| Formula | Symmetry | Case | Theory | Remark | Result |
|---|---|---|---|---|---|
| amorphous InGaZnO4 quenched at 270 K/ps | - | Ga atom (neighbours O at 1.83, 1.84, 1.85 and 1.87 Å; nearest metal Zn at 3.01 Å; 2.47 Å from the defect) at interstitial H (charge +1; as a hydroxyl; nearest metals Ga at 2.5 Å, In at 2.7 Å, Zn at 3.0 Å, In at 3.2 Å and Ga at 3.6 Å) | DFT (r2SCAN) | such values missed their lab check; a learned potential made the glass | NQCC C_Q for Ga-71 -11.8 MHz; asymmetry parameter of the nuclear quadrupole interaction 0.47 |
| alpha-quartz SiO2 | P3221 | C on Si's site next to a vacancy of Si, charge -4, C1 symmetry | RPBE at r2SCAN's lattice | the structure may be metastable in r2SCAN | shortest C–O bond length at the defect 1.211 Å |